Calculated properties

α-cristobalite SiO2(101) with 2.4 OSiMe3 and 2.4 OH per nm², recoil ejection of CH3 from the surface, kick along the outward normal to the group CH3 as a whole, which has 1 C-Si bond to the surface and whose C lies 1.00 Å below the highest atom, 1.63 nm² cell at 0 K, one trajectory after a recoil of 5.055 eV; r2SCAN molecular dynamics; kinetic energy of the CH3 along the normal (at 108.26 fs) 0.29 eV